Relaxed structures from a DFT study of Hf on N's site in free-standing monolayer h-BN

They can include metastable forms and reference structures, such as a clean host or a free molecule. Learned potentials proposed many of the starting structures, and made any amorphous part.

A slab (B81HfN80, charge +1), relaxed in r2SCAN+rVV10:
162
Lattice="22.4948 0 0 -11.2474 19.4811 0 0 0 16" pbc="T T F"
Hf 0.001 0.946 6.902
B 1.385 2.189 8.182
B 21.11 2.186 8.184
N -1.271 3.6 8.456
N 1.272 3.602 8.459
B 0 4.317 8.5
N 2.562 1.448 8.583
N 19.934 1.447 8.591
B 2.547 0.02 8.72
B 19.949 0.02 8.737
B 2.515 4.33 8.698
B 19.981 4.33 8.691
N 0 5.75 8.675
N -9.997 18.779 8.726
N 9.997 18.779 8.741
B 3.796 2.177 8.784
B 18.699 2.177 8.789
N 3.767 3.612 8.786
N 18.729 3.612 8.78
N -2.503 5.764 8.783
N 2.503 5.764 8.797
B -1.25 6.483 8.765
B 1.25 6.483 8.774
N -1.249 7.923 8.846
N -8.748 16.601 8.845
N 11.247 16.605 8.814
B -9.99 17.303 8.795
B 9.99 17.303 8.81
B 11.247 19.474 8.835
B 5.021 0.006 8.926
B 17.475 0.006 8.948
N 5.021 1.446 8.928
N 17.475 1.446 8.939
B 5.013 4.336 8.913
B 17.482 4.337 8.902
N 5.004 5.774 8.94
N 17.491 5.774 8.919
B 3.753 6.492 8.896
B 18.742 6.492 8.875
N -3.749 7.932 8.91
N 1.249 7.923 8.857
N 3.749 7.931 8.937
B 0 8.65 8.875
B -2.498 8.651 8.898
B 2.499 8.651 8.92
N -2.498 10.094 8.936
N 0 10.091 8.93
B -1.249 10.816 8.949
B 12.498 12.985 8.943
N -7.499 14.433 8.932
N 9.999 14.436 8.914
N 12.497 14.435 8.898
B -8.745 15.147 8.892
B 8.745 15.147 8.921
B 11.248 15.145 8.877
N -6.249 16.598 8.946
N 8.748 16.601 8.873
B -7.488 17.316 8.889
B 7.489 17.316 8.921
N -7.489 18.764 8.858
N 7.49 18.765 8.883
B 7.509 0.002 9.036
N 7.508 1.444 9.047
B 6.269 2.171 8.997
B 16.226 2.172 9.001
N 6.257 3.611 8.991
N 16.239 3.612 8.985
B 7.506 4.335 9.04
B 14.989 4.335 9.029
N 7.501 5.776 9.037
N 14.994 5.776 9.018
B 6.254 6.497 9
B 13.744 6.498 9.039
B 16.241 6.497 8.976
N 6.25 7.938 9.009
N 8.749 7.94 9.045
N 11.248 7.941 9.047
N 13.746 7.94 9.024
N 16.245 7.938 8.979
B -4.999 8.657 8.953
B 5 8.656 8.985
B 7.5 8.66 9.029
B 9.999 8.661 9.04
B 12.497 8.661 9.028
B 14.995 8.66 9
N -4.999 10.099 8.964
N 2.499 10.093 8.962
N 4.999 10.099 9.001
N 7.499 10.103 9.022
N 9.998 10.105 9.019
N 12.497 10.105 9.005
N 14.996 10.103 8.988
B -6.248 10.821 8.976
B -3.748 10.818 8.959
B 1.249 10.816 8.963
B 3.748 10.818 8.993
B 6.248 10.821 9.014
B 8.748 10.823 9.012
B 11.248 10.823 8.999
B 13.747 10.823 8.986
N -6.249 12.266 8.97
N -3.749 12.262 8.976
N -1.249 12.26 8.981
N 1.25 12.26 8.996
N 3.749 12.262 9.012
N 6.249 12.266 9.011
N 8.749 12.269 8.989
N 11.248 12.27 8.965
N 13.746 12.269 8.96
B -7.497 12.985 8.955
B -4.997 12.984 8.976
B -2.498 12.983 8.989
B 0 12.982 9.003
B 2.499 12.983 9.016
B 4.998 12.984 9.016
B 7.497 12.985 8.992
B 9.998 12.985 8.958
N -4.999 14.43 8.978
N -2.499 14.427 9.009
N 0 14.426 9.028
N 2.5 14.427 9.036
N 5 14.43 9.019
N 7.5 14.433 8.971
B -6.245 15.15 8.953
B -3.746 15.149 9.001
B -1.249 15.148 9.03
B 1.249 15.148 9.045
B 3.747 15.149 9.036
B 6.246 15.15 8.994
N -3.748 16.594 9.013
N 3.749 16.594 9.046
N 6.249 16.598 8.984
B -4.991 17.316 8.985
B -2.496 17.315 9.044
B 4.992 17.317 9.019
N -4.992 18.76 8.989
N 4.993 18.761 9.016
B 10.001 0.001 9.083
B 12.494 0.001 9.09
B 14.987 0.002 9.055
N 10.001 1.444 9.093
N 12.495 1.444 9.096
N 14.988 1.445 9.056
B 8.757 2.169 9.076
B 11.248 2.168 9.098
B 13.739 2.169 9.079
N 8.752 3.611 9.075
N 11.248 3.61 9.094
N 13.743 3.611 9.07
B 10.001 4.334 9.085
B 12.495 4.334 9.08
N 9.999 5.776 9.074
N 12.496 5.776 9.066
B 8.751 6.498 9.056
B 11.248 6.498 9.065
N -1.249 16.592 9.051
N 1.25 16.593 9.064
B 0 17.315 9.07
B 2.496 17.315 9.065
N -2.496 18.759 9.061
N 0 18.758 9.087
N 2.497 18.759 9.078

A slab (B81HfN80, charge +1, net moment 2 μB), relaxed in r2SCAN+rVV10:
162
Lattice="22.4948 0 0 -11.2474 19.4811 0 0 0 16" pbc="T T F"
Hf -0.152 1.357 6.795
B 1.396 2.249 8.213
N 2.546 1.469 8.589
N 1.295 3.635 8.591
B 2.515 0.032 8.722
B 21.189 2.12 8.676
B 0.036 4.326 8.725
B 11.181 19.455 8.674
B 3.789 2.186 8.821
N -1.216 3.559 8.752
B 2.538 4.352 8.823
N -10.023 18.813 8.75
B 5.005 0.012 8.946
N 19.97 1.418 8.889
N 3.777 3.623 8.866
N 18.754 3.594 8.942
B 20.005 4.309 8.877
N -2.485 5.746 8.919
N 0.013 5.754 8.872
B -1.24 6.482 8.929
B 1.263 6.493 8.95
N -8.764 16.62 8.914
N 11.24 16.609 8.94
B -7.503 17.331 8.925
B 12.484 17.335 8.874
N -7.508 18.78 8.868
N 9.964 18.75 8.888
N 5.013 1.453 8.957
B 6.265 2.174 9.048
B 18.716 2.16 8.978
B 5.023 4.343 9.008
B 17.495 4.326 9.013
N 2.515 5.779 8.96
N 17.504 5.763 9.008
B -3.742 6.482 8.977
B 16.25 6.492 9.048
N -3.742 7.923 9.001
N -1.244 7.92 8.99
N 1.254 7.929 9.026
N 16.252 7.933 9.043
B -2.495 8.65 9.01
B -4.995 8.653 9.026
B 0.004 8.652 9.029
N -4.997 10.097 9.032
N -2.499 10.092 9.039
B -6.247 10.823 9.038
B -3.749 10.819 9.04
N -6.252 12.27 9.029
N 13.746 12.272 9.039
B -7.501 12.994 9.022
B -5.002 12.989 9.038
B 12.497 12.991 9.044
N -7.507 14.443 8.996
N -5.006 14.436 9.035
N 12.493 14.441 9.003
B -8.755 15.164 8.973
B -6.254 15.16 9.005
B 11.245 15.152 9.01
N -6.26 16.608 8.985
B -5.002 17.323 9.025
B 9.979 17.293 8.977
N -5.003 18.767 9.021
B 8.701 19.454 8.962
B 7.499 0.005 9.085
N 7.504 1.448 9.101
N 17.486 1.437 9.076
B 8.755 2.169 9.145
B 16.233 2.164 9.109
N 6.262 3.615 9.068
N 13.751 3.608 9.148
N 16.25 3.604 9.077
B 7.512 4.337 9.127
B 14.997 4.33 9.107
N 5.012 5.78 9.069
N 7.508 5.778 9.144
N 12.504 5.774 9.142
N 15.003 5.771 9.088
B 3.766 6.503 9.051
B 6.262 6.501 9.128
B 13.751 6.496 9.11
N 3.756 7.939 9.104
N 11.254 7.94 9.138
N 13.752 7.938 9.094
B 2.504 8.657 9.088
B 5.006 8.661 9.146
B 10.005 8.662 9.149
B 12.502 8.661 9.11
B 15 8.659 9.064
N 0 10.092 9.073
N 2.499 10.096 9.128
N 10.003 10.106 9.139
N 12.501 10.105 9.092
N 14.999 10.103 9.052
B -1.25 10.817 9.069
B 1.249 10.818 9.116
B 11.251 10.825 9.107
B 13.749 10.826 9.062
N -3.752 12.264 9.051
N -1.253 12.26 9.094
N 1.246 12.26 9.144
N 8.75 12.269 9.146
N 11.249 12.271 9.084
B -2.503 12.985 9.079
B -0.004 12.983 9.13
B 9.999 12.987 9.104
N -2.506 14.43 9.092
N -0.006 14.427 9.149
N 9.997 14.435 9.075
B 8.741 15.14 9.108
B -3.754 15.154 9.065
B -1.256 15.15 9.129
N -3.757 16.599 9.069
N -1.257 16.594 9.142
N 8.737 16.589 9.076
B -2.504 17.318 9.113
B 7.48 17.299 9.116
N 7.477 18.747 9.081
N -2.503 18.762 9.125
B 6.224 19.474 9.116
B 9.995 0.002 9.161
B 12.49 0 9.192
N 9.999 1.445 9.168
N 12.496 1.443 9.186
N 14.992 1.441 9.16
B 11.248 2.167 9.179
B 13.742 2.166 9.168
N 8.756 3.612 9.154
N 11.253 3.61 9.174
B 10.005 4.334 9.168
B 12.5 4.332 9.157
N 10.006 5.776 9.165
B 8.758 6.499 9.161
B 11.254 6.498 9.151
N 6.256 7.941 9.155
N 8.756 7.941 9.164
B 7.506 8.662 9.167
N 5.001 10.102 9.169
N 7.503 10.104 9.172
B 3.749 10.82 9.163
B 6.251 10.822 9.179
B 8.752 10.824 9.155
N 3.746 12.262 9.183
N 6.248 12.265 9.186
B 2.495 12.982 9.175
B 4.995 12.981 9.192
B 7.497 12.982 9.167
N 2.494 14.426 9.191
N 4.994 14.425 9.199
N 7.495 14.427 9.159
B 1.243 15.148 9.179
B 3.741 15.145 9.202
B 6.24 15.141 9.181
N 1.243 16.592 9.19
N 3.742 16.591 9.205
N 6.239 16.588 9.171
B -0.007 17.315 9.173
B 2.49 17.313 9.202
B 4.986 17.309 9.187
N -0.005 18.759 9.181
N 2.493 18.757 9.199
N 4.988 18.755 9.171
B 3.736 19.479 9.181

A slab (B81HfN80, charge +1), relaxed in r2SCAN+rVV10:
162
Lattice="22.4948 0 0 -11.2474 19.4811 0 0 0 16" pbc="T T F"
B 10.001 0.003 6.927
B 12.494 0.003 6.926
N 10.001 1.446 6.922
N 12.494 1.446 6.921
B 8.757 2.171 6.936
B 11.247 2.17 6.919
B 13.738 2.171 6.936
N 8.752 3.613 6.942
N 11.247 3.613 6.925
N 13.743 3.613 6.943
B 10.001 4.336 6.935
B 12.494 4.336 6.936
N 9.999 5.778 6.949
B 0 17.317 6.94
N -2.496 18.761 6.941
N 0 18.761 6.927
N 2.496 18.761 6.94
B 7.509 0.005 6.961
B 14.986 0.005 6.96
N 7.508 1.447 6.955
N 14.987 1.447 6.956
B 6.27 2.174 7.002
B 16.226 2.174 7.004
N 6.257 3.614 7.014
N 16.238 3.614 7.018
B 7.507 4.337 6.975
B 14.988 4.337 6.978
N 7.502 5.778 6.985
N 12.496 5.778 6.95
N 14.993 5.778 6.988
B 6.254 6.5 7.019
B 8.751 6.5 6.969
B 11.247 6.5 6.955
B 13.744 6.5 6.971
B 16.241 6.5 7.023
N 6.25 7.941 7.016
N 8.749 7.943 6.983
N 11.247 7.943 6.974
N 13.746 7.943 6.985
N 16.245 7.941 7.02
B -5 8.659 7.04
B 5 8.659 7.037
B 7.5 8.662 7
B 9.998 8.663 6.985
B 12.496 8.663 6.986
B 14.995 8.662 7.003
N -4.999 10.101 7.028
N 4.999 10.102 7.025
N 7.499 10.106 7.009
N 9.998 10.107 7.006
N 12.497 10.107 7.007
N 14.996 10.106 7.012
B -6.248 10.824 7.019
B -3.748 10.82 7.031
B -1.249 10.818 7.045
B 1.249 10.818 7.044
B 3.748 10.82 7.028
B 6.248 10.824 7.016
B 8.748 10.825 7.015
B 11.247 10.825 7.018
B 13.747 10.825 7.018
N -6.249 12.269 7.022
N -3.749 12.265 7.014
N -1.25 12.262 7.014
N 1.25 12.262 7.012
N 3.749 12.265 7.011
N 6.249 12.269 7.019
N 8.749 12.272 7.037
N 11.247 12.272 7.047
N 13.746 12.272 7.039
B -7.497 12.988 7.037
B -4.997 12.987 7.014
B -2.498 12.985 7.003
B 0 12.984 7
B 2.498 12.985 7
B 4.997 12.987 7.011
B 7.497 12.988 7.035
N -5 14.433 7.009
N -2.5 14.43 6.984
N 0 14.428 6.976
N 2.5 14.43 6.982
N 5 14.433 7.006
B -6.245 15.152 7.031
B -3.747 15.151 6.988
B -1.249 15.151 6.969
B 1.249 15.151 6.968
B 3.747 15.151 6.986
B 6.245 15.152 7.029
N -6.249 16.6 7.034
N -3.749 16.596 6.977
N -1.249 16.595 6.951
N 1.249 16.595 6.95
N 3.749 16.596 6.975
N 6.249 16.6 7.033
B -4.992 17.319 7
B -2.496 17.317 6.954
B 2.496 17.317 6.953
B 4.992 17.319 6.999
N -4.992 18.763 6.998
N 4.992 18.763 6.998
B 5.02 0.008 7.057
B 17.474 0.008 7.059
N 5.021 1.448 7.059
N 17.474 1.448 7.063
B 5.013 4.339 7.09
B 17.482 4.339 7.095
N 5.004 5.777 7.071
N 17.491 5.777 7.075
B 3.753 6.494 7.111
B 18.742 6.494 7.116
N -3.749 7.934 7.08
N -1.249 7.925 7.145
N 1.249 7.925 7.144
N 3.749 7.934 7.077
B -2.499 8.653 7.092
B 0 8.652 7.121
B 2.498 8.653 7.089
N -2.499 10.096 7.054
N 0 10.094 7.069
N 2.499 10.096 7.052
B 9.997 12.987 7.058
B 12.497 12.987 7.059
N -7.499 14.436 7.054
N 7.499 14.436 7.052
N 9.998 14.438 7.096
N 12.496 14.438 7.097
B -8.745 15.15 7.094
B 8.745 15.15 7.093
B 11.247 15.147 7.123
N -8.748 16.604 7.135
N 8.748 16.604 7.135
B -7.488 17.318 7.089
B 7.488 17.318 7.089
N -7.49 18.767 7.119
N 7.489 18.767 7.12
B -11.248 19.478 7.146
B 3.796 2.18 7.201
B 18.699 2.179 7.206
N 3.766 3.615 7.207
N 18.729 3.615 7.212
N -2.503 5.766 7.206
N 2.503 5.766 7.202
B -1.25 6.485 7.225
B 1.25 6.486 7.223
N 11.247 16.607 7.179
B -9.991 17.305 7.188
B 9.991 17.305 7.188
B 2.546 0.023 7.256
B 19.949 0.022 7.259
B 2.514 4.332 7.294
B 19.981 4.332 7.299
N 0 5.752 7.316
N -9.998 18.783 7.252
N 9.997 18.783 7.251
N 19.934 1.45 7.4
N 2.561 1.45 7.396
N -1.27 3.602 7.532
N 1.271 3.602 7.528
B 0 4.319 7.488
B 1.384 2.189 7.8
B 21.112 2.187 7.804
Hf 0.004 0.943 9.081

A slab (B81HfN80, charge +1, net moment 4 μB), relaxed in r2SCAN+rVV10:
162
Lattice="22.4948 0 0 -11.2474 19.4811 0 0 0 16" pbc="T T F"
Hf -0.004 1.446 6.751
B 1.305 2.208 8.612
B 21.189 2.212 8.617
B 11.25 19.403 8.64
N 2.498 1.439 8.771
N 19.997 1.441 8.769
B 8.736 19.472 8.849
B 3.765 2.171 8.9
B 18.73 2.172 8.905
N -1.246 3.612 8.879
N 1.245 3.611 8.863
B 0 4.349 8.936
N -9.995 18.756 8.867
N 9.997 18.756 8.851
B -8.734 19.471 8.861
B 5.006 0 8.999
B 17.49 0 8.992
N 4.998 1.444 8.972
N 17.497 1.445 8.971
B 6.255 2.168 9.034
B 16.24 2.168 9.036
N 3.75 3.608 8.95
N 18.746 3.608 8.964
B 2.512 4.339 8.97
B 5.007 4.334 9.038
B 19.983 4.34 8.987
B 7.496 17.312 9.045
B 9.996 17.299 9.004
B 12.5 17.3 9.015
N -7.5 18.761 8.973
N 7.502 18.761 8.961
B 7.501 0.001 9.083
B 9.999 0.001 9.123
B 12.497 0.001 9.121
B 14.994 0.001 9.079
N 7.498 1.444 9.072
N 9.998 1.444 9.117
N 12.498 1.444 9.116
N 14.998 1.444 9.071
B 8.751 2.166 9.103
B 11.248 2.166 9.125
B 13.745 2.167 9.103
N 6.249 3.608 9.055
N 8.748 3.608 9.118
N 11.248 3.608 9.139
N 13.747 3.608 9.12
N 16.246 3.609 9.062
B 7.503 4.332 9.108
B 9.999 4.331 9.145
B 12.496 4.331 9.147
B 14.993 4.332 9.114
B 17.488 4.334 9.051
N -2.499 5.77 9.09
N 0 5.77 9.066
N 2.5 5.77 9.072
N 5 5.771 9.1
N 7.499 5.772 9.144
N 17.496 5.771 9.119
B -1.253 6.499 9.117
B 1.254 6.499 9.107
B 3.755 6.497 9.118
B 6.253 6.496 9.146
B 18.741 6.497 9.138
B 8.748 15.146 9.144
B 11.248 15.143 9.141
N -8.749 16.596 9.084
N -6.251 16.597 9.116
N -3.751 16.596 9.149
N 3.752 16.597 9.138
N 6.252 16.597 9.101
N 8.75 16.596 9.07
N 11.248 16.594 9.052
B -7.495 17.311 9.06
B -4.997 17.316 9.109
B -2.498 17.317 9.146
B 2.499 17.317 9.139
B 4.998 17.316 9.097
N -5.001 18.761 9.062
N -2.5 18.761 9.118
N 0 18.761 9.134
N 2.501 18.761 9.113
N 5.002 18.762 9.054
N 9.998 5.772 9.173
N 12.497 5.772 9.177
N 14.996 5.772 9.155
B 8.75 6.495 9.178
B 11.248 6.494 9.193
B 13.745 6.495 9.186
B 16.243 6.496 9.163
N -3.749 7.934 9.195
N -1.25 7.933 9.182
N 1.251 7.933 9.172
N 3.75 7.934 9.172
N 6.249 7.936 9.187
N 8.749 7.936 9.208
N 11.248 7.937 9.221
N 13.747 7.936 9.22
N 16.246 7.936 9.208
B -5.001 8.659 9.218
B -2.501 8.659 9.208
B 0 8.659 9.197
B 2.502 8.659 9.19
B 5.002 8.659 9.195
B 7.5 8.658 9.21
B 9.999 8.658 9.226
B 12.497 8.658 9.233
B 14.995 8.658 9.228
N -4.999 10.1 9.243
N -2.499 10.099 9.236
N 0 10.098 9.227
N 2.5 10.099 9.218
N 5 10.1 9.218
N 7.499 10.101 9.227
N 9.998 10.101 9.24
N 12.497 10.101 9.248
N 14.996 10.101 9.248
B -6.249 10.822 9.247
B -3.75 10.823 9.244
B -1.25 10.823 9.237
B 1.251 10.823 9.228
B 3.751 10.823 9.222
B 6.25 10.822 9.224
B 8.749 10.821 9.234
B 11.248 10.821 9.244
B 13.747 10.821 9.249
N -6.249 12.266 9.242
N -3.75 12.266 9.243
N -1.25 12.265 9.24
N 1.251 12.265 9.231
N 3.751 12.266 9.221
N 6.25 12.266 9.219
N 8.749 12.266 9.225
N 11.248 12.266 9.233
N 13.747 12.266 9.239
B -7.498 12.985 9.228
B -4.999 12.987 9.231
B -2.499 12.987 9.234
B 0 12.988 9.23
B 2.5 12.987 9.219
B 5 12.987 9.21
B 7.499 12.985 9.209
B 9.998 12.983 9.214
B 12.497 12.983 9.222
N -7.499 14.431 9.191
N -5 14.432 9.201
N -2.5 14.431 9.212
N 0 14.431 9.212
N 2.501 14.431 9.199
N 5.001 14.432 9.183
N 7.5 14.431 9.174
N 9.999 14.431 9.173
N 12.497 14.431 9.18
B 13.748 15.146 9.157
B -6.248 15.15 9.172
B -3.749 15.152 9.189
B -1.249 15.152 9.199
B 1.25 15.152 9.193
B 3.75 15.152 9.174
B 6.249 15.15 9.155
N -1.25 16.596 9.169
N 1.251 16.596 9.165
B 0 17.317 9.157

A slab (B81HfN80, charge +2, net moment 1 μB), relaxed in HSE06:
162
Lattice="22.4557 0 0 -11.2278 19.4472 0 0 0 16" pbc="T T F"
Hf 21.762 1.109 6.947
B 1.27 2.179 8.338
N 10.017 18.727 8.392
N 2.462 1.421 8.516
N 19.982 1.474 8.472
N 1.215 3.589 8.523
B -11.11 19.325 8.5
B 8.723 19.437 8.522
B 3.743 2.16 8.608
B -1.283 2.297 8.641
N 3.726 3.593 8.602
B 2.497 4.327 8.612
N 8.746 16.562 8.635
B 9.995 17.233 8.597
B 7.491 17.272 8.633
N 7.507 18.739 8.593
B 17.458 0.011 8.654
N 4.976 1.437 8.698
N 17.47 1.454 8.672
B 6.237 2.162 8.731
B 18.675 2.2 8.654
N 6.228 3.598 8.715
B 4.99 4.322 8.679
B 0.005 4.364 8.737
N 2.486 5.754 8.705
N 4.983 5.756 8.717
B 3.744 6.484 8.736
B 6.243 15.119 8.738
B 8.738 15.103 8.739
N 6.253 16.573 8.688
B 4.994 17.288 8.717
N 5.005 18.737 8.702
B -8.696 19.427 8.706
B 7.492 0.001 8.822
B 9.983 0.003 8.834
B 12.476 0.005 8.812
B 14.968 0.007 8.754
N 7.478 1.441 8.781
N 9.977 1.442 8.818
N 12.476 1.444 8.819
N 14.973 1.447 8.778
B 8.731 2.163 8.798
B 11.224 2.164 8.828
B 13.715 2.168 8.821
B 16.202 2.176 8.769
N 8.726 3.601 8.795
N 11.223 3.602 8.844
N 16.213 3.608 8.842
N 18.707 3.614 8.819
B 7.483 4.322 8.765
B 9.975 4.322 8.832
N 0 5.771 8.83
N 7.479 5.758 8.783
B 1.255 6.499 8.791
B 6.237 6.481 8.767
B 8.729 6.48 8.831
N 1.249 7.925 8.848
N 3.74 7.918 8.787
N 6.234 7.918 8.797
B 2.5 8.65 8.83
B 4.991 8.642 8.802
B 7.483 8.638 8.831
N 4.99 10.081 8.82
N 7.484 10.079 8.84
B 3.747 10.806 8.837
B 6.239 10.799 8.825
N 3.748 12.247 8.833
N 6.241 12.243 8.811
N 8.733 12.239 8.844
B 4.994 12.963 8.807
B 7.487 12.954 8.806
N 2.504 14.411 8.835
N 5 14.409 8.776
N 7.492 14.404 8.757
N 9.984 14.396 8.81
B 3.748 15.127 8.791
B 11.233 15.094 8.847
N 1.257 16.572 8.836
N 3.756 16.574 8.765
N 11.235 16.552 8.767
B 2.5 17.291 8.795
N -9.938 18.677 8.805
N -7.477 18.722 8.808
N -4.988 18.727 8.838
N -2.493 18.729 8.849
N 0.005 18.731 8.833
N 2.504 18.733 8.784
B -6.221 19.445 8.778
N 13.718 3.604 8.86
N -1.265 3.655 8.86
B 12.466 4.325 8.874
B 14.955 4.331 8.887
B 17.441 4.342 8.884
B 19.922 4.373 8.915
N 9.974 5.76 8.853
N 12.469 5.762 8.909
N 14.964 5.765 8.946
B -1.253 6.504 8.942
B 11.22 6.481 8.898
N 8.728 7.919 8.852
N 11.222 7.92 8.923
B 9.976 8.637 8.895
B 0.003 8.653 8.923
N 0.004 10.086 8.939
N 2.498 10.085 8.856
N 9.977 10.078 8.902
B 1.253 10.809 8.898
B 8.731 10.794 8.865
B 11.225 10.793 8.94
N 1.253 12.248 8.896
N 11.227 12.237 8.928
B 9.981 12.946 8.864
B 0.006 12.969 8.927
B 2.501 12.968 8.855
N 0.007 14.41 8.906
N 12.477 14.395 8.942
B -1.241 15.128 8.925
B 1.254 15.129 8.86
N -8.719 16.542 8.949
N -3.739 16.568 8.93
N -1.242 16.57 8.892
B 12.502 17.225 8.874
B -7.47 17.27 8.919
B -4.98 17.284 8.911
B -2.489 17.288 8.892
B 0.005 17.29 8.854
N -2.507 5.784 8.975
N 17.458 5.769 8.97
B 13.711 6.485 8.951
B 16.202 6.492 8.986
B 18.693 6.507 8.999
N -3.748 7.933 9.029
N -1.247 7.928 8.971
N 13.717 7.922 8.986
N 16.212 7.925 9.026
B 12.468 8.639 8.966
B 14.961 8.644 9.02
B -2.499 8.655 9.015
B 17.456 8.653 9.041
N -2.493 10.087 9.02
N 12.472 10.079 8.98
N 14.967 10.082 9.037
B -3.743 10.808 9.04
B -1.244 10.81 8.982
B 13.719 10.796 9.014
B 16.215 10.802 9.05
N -6.236 12.241 9.046
N -3.739 12.246 9.03
N -1.242 12.248 8.973
N 13.722 12.238 9.013
B 12.476 12.947 8.966
B -4.987 12.962 9.034
B -2.491 12.968 8.995
B 14.974 12.951 9.029
N -7.479 14.395 9.012
N -4.986 14.405 9.011
N -2.49 14.408 8.97
B -6.23 15.116 9
B -3.736 15.125 8.975
B 13.734 15.095 8.975
N -6.233 16.563 8.954
N -4.991 10.087 9.053

A slab (B81HfN80, charge +2, net moment 1 μB), relaxed in HSE06:
162
Lattice="22.4557 0 0 -11.2278 19.4472 0 0 0 16" pbc="T T F"
N 6.243 7.923 6.848
B 5 8.65 6.828
B 7.494 8.643 6.84
N 2.495 10.086 6.834
N 4.993 10.085 6.797
N 7.489 10.081 6.814
B 3.744 10.807 6.807
B 6.242 10.802 6.797
B 8.737 10.797 6.841
N 3.741 12.246 6.81
N 6.238 12.242 6.799
B 2.492 12.967 6.846
B 4.988 12.962 6.809
B 7.484 12.953 6.831
N 4.988 14.404 6.838
N 7.491 5.763 6.95
B 3.762 6.503 6.924
B 6.251 6.489 6.914
B 8.743 6.484 6.922
N 1.249 7.928 6.919
N 3.749 7.93 6.857
N 8.738 7.921 6.874
N 11.233 7.92 6.929
B 9.987 8.639 6.888
B -0.001 8.653 6.948
B 2.501 8.653 6.862
N -0.002 10.085 6.918
N 9.985 10.08 6.876
B 1.246 10.809 6.869
B 11.231 10.795 6.925
N 1.244 12.247 6.871
N 8.736 12.24 6.852
B -0.004 12.968 6.922
B 9.981 12.95 6.918
N -0.006 14.409 6.946
N 2.491 14.408 6.873
N 7.482 14.397 6.862
B 1.242 15.128 6.923
B 3.737 15.124 6.872
B 6.232 15.116 6.866
B 8.724 15.099 6.929
N 3.74 16.567 6.922
N 6.234 16.562 6.925
B 12.472 0.002 7.025
B 14.963 0.001 7.034
N 12.478 1.442 7.04
B 11.231 2.164 7.039
N 8.736 3.604 7.035
N 11.232 3.602 7.02
B 7.498 4.329 7.025
B 9.988 4.324 7
B 12.48 4.322 7.02
N 2.508 5.781 6.977
N 4.997 5.765 6.963
N 9.986 5.761 6.956
N 12.481 5.76 6.995
B 1.257 6.504 6.986
B 11.234 6.481 6.956
B 13.726 6.48 7.015
N -1.248 7.925 7.021
N 13.728 7.919 6.996
B -2.499 8.649 7.031
B 12.48 8.638 6.957
B 14.972 8.639 7.021
N -4.99 10.081 7.04
N -2.498 10.084 7.002
N 12.479 10.079 6.959
N 14.972 10.08 7.022
B -3.746 10.805 7.024
B -1.251 10.808 6.957
B 13.724 10.796 7.004
B 16.217 10.8 7.041
N -3.747 12.246 7.033
N -1.253 12.247 6.959
N 11.23 12.239 6.954
N 13.723 12.241 7.04
B 12.475 12.95 7.03
B -2.5 12.967 7.007
N -2.503 14.41 7.032
N 9.981 14.398 6.967
B -1.252 15.128 7.002
N 8.723 16.546 6.983
N -1.255 16.571 7.032
N 1.243 16.569 6.96
B -0.004 17.289 7.008
B 2.489 17.287 6.96
B 4.981 17.282 6.953
B 7.471 17.267 6.992
N -0.004 18.73 7.033
N 2.493 18.729 7.004
N 4.988 18.726 7.026
B 9.98 0.004 7.067
N 7.481 1.446 7.14
N 9.979 1.444 7.062
N 14.977 1.441 7.075
B 8.739 2.167 7.077
B 13.724 2.162 7.055
B 16.216 2.161 7.13
N 6.242 3.607 7.104
N 13.73 3.6 7.054
N 16.228 3.598 7.138
B 5.011 4.338 7.083
B 14.972 4.322 7.082
B 2.531 4.372 7.109
N 0.002 5.776 7.096
N 14.977 5.758 7.062
N 17.474 5.755 7.137
B -3.744 6.483 7.127
B -1.252 6.5 7.096
B 16.219 6.481 7.082
N -3.739 7.917 7.072
N 16.222 7.917 7.054
B -4.991 8.642 7.054
N -6.241 12.244 7.065
B -4.994 12.963 7.069
B 14.968 12.957 7.082
N -7.492 14.406 7.145
N -4.998 14.409 7.108
N 12.473 14.399 7.109
B -3.747 15.127 7.088
B 11.224 15.099 7.088
N -3.753 16.572 7.122
B 9.955 17.231 7.114
B -2.498 17.29 7.087
N -2.502 18.732 7.106
N 7.474 18.718 7.102
B 6.22 19.442 7.102
B 7.488 0.006 7.156
N 17.479 1.436 7.18
B 6.251 2.174 7.176
N 3.748 3.612 7.206
N 1.269 3.669 7.236
B 17.464 4.322 7.178
B 0.012 4.373 7.239
N -2.484 5.752 7.176
B -6.241 15.12 7.159
B 13.718 15.108 7.181
N -6.25 16.571 7.218
N 11.222 16.556 7.21
B -4.992 17.287 7.185
N -5.001 18.735 7.216
N 9.932 18.676 7.239
B 8.693 19.411 7.243
B 5 0.007 7.287
N 4.983 1.451 7.299
B 18.705 2.16 7.276
N 18.73 3.592 7.267
B -2.499 4.328 7.273
N -8.746 16.567 7.303
B -7.486 17.274 7.289
N -7.498 18.735 7.341
N 19.991 1.415 7.384
B 3.776 2.196 7.372
N -1.21 3.586 7.381
B 12.461 17.24 7.375
B -8.717 19.439 7.435
B 21.153 2.192 7.478
N 2.475 1.455 7.613
N -10.002 18.738 7.615
B 1.287 2.36 7.677
B 11.076 19.318 7.673
Hf 0.925 0.908 9.203
